Calculations on Pm-3m YPt3(100) on Cmcm Sr3Sn2O7(100) with r2SCAN+rVV10 with HSE06 band edges (remark: this method failed a lab check: a barrier's change between two metals on one substrate) yield an electron barrier of 0.150 eV and a hole barrier of 3.98 eV.
With r2SCAN+rVV10, we obtain for Pmmn TaNi3(100) grown on I41/amd terbium phosphate (110) a shortest distance across of 2.06 Å and an interface dipole of 0.848 eV.
With r2SCAN+rVV10, we obtain for Pm-3m SrMg(111) on I41/a SrAu2O4(100) (remark: this method failed a lab check: work of separation) a work of separation of 4.90 J/m².
Calculations on 1L-Sb2Te3 contacted by silver(110) with r2SCAN+rVV10 with HSE06 band edges (remark: this method failed a lab check: a barrier's change between two contacts, against spectra) yield an electron barrier of -0.310 eV and a hole barrier of 1.04 eV.
Calculations on Pbcn W2C(010) on I4/mmm Ba4Sb2O(101) with r2SCAN+rVV10 yield a shortest distance across of 2.70 Å.
Calculations on C2/c gadolinium niobate (010) grown on P-3m1 GST(0001) with r2SCAN+rVV10 yield a work of separation of 0.335 J/m², a shortest distance across of 3.18 Å and an interface dipole of 0.108 eV.
With r2SCAN+rVV10 with HSE06 band edges, we obtain for P3121 Te(10-10) on Fm-3m BaS(100) a valence offset (film less substrate) of 1.32 eV and a conduction offset (film less substrate) of -1.34 eV.
Calculations on I4/mcm potassium azide (112) covered by P6/mmm hafnium diboride (11-20) with r2SCAN+rVV10 with HSE06 band edges (remark: this method failed a lab check: a barrier's change between two metals on one substrate) yield an electron barrier of 2.22 eV and a hole barrier of 3.30 eV.